DFT results

DFT (PBEsol) run on calcite BLuO₃ (#167), +2% biaxial strain in the (0001) plane finished: CBM effective mass = 0.44 m_e